formula, space group, method, remark, enthalpy of formation [eV atom⁻¹]
VY2AsO8, I-4m2, HSE06, -, -2.88
Ag2CdSiS3Te, Cm, TM, doubtful: it includes the strain energy of another functional's geometry, -0.32
Zr4Hf4CN, C2/m, r2SCAN, -, -0.63
Cr16V5Ti3, P-43m, PBEsol, -, -0.02
Cr7MnW4Ge2Si2, Fmm2, HSE06, doubtful: it includes the strain energy of another functional's geometry, 0.33
HfTa5Ir10, P2/m, r2SCAN, -, -0.68
ZnRhSr2, R3m, HSE06, doubtful: it includes the strain energy of another functional's geometry, -0.39
LiAgHgSiSe4, Pc, PBEsol+D3(BJ), doubtful: it includes the strain energy of another functional's geometry, -0.43
ZrCu2TeS2, C2/m, PET-OMAD-S (machine-learned potential), -, -0.76
IrCoTa2Ge2, Cmm2, MACE-MPA-0 (machine-learned potential), -, -0.22
ordered RbI1.75Cl0.25, Amm2, r2SCAN+rVV10, -, -1.42
Hf2PdCu, P4/mmm, PBEsol, -, -0.37
Mn3Si2, R-3m, SCAN+rVV10, doubtful: it includes the strain energy of another functional's geometry, -0.16
Bi2Ni2ZrMg, I-42d, r2SCAN, -, -0.42
calcium aluminum silicon nitride, P2_1, PBEsol, -, -1.42
PtSbAs, P2_1/c, LDA, doubtful: it includes the strain energy of another functional's geometry, -0.40